First-principles data

alpha-quartz SiO2 (P3221), P on Si's site next to interstitial H, net spin 1 μB at charge +1 and 0 μB at charge 0, in a metastable form at charge 0 | HSE (remark: it has rearranged away from the named sites; one charge is never the lowest (negative U)) | total mass-weighted distortion ΔQ (+1/0) 3.00 amu^½ Å | largest atomic displacement between the +1 and 0 charge states 0.74 Å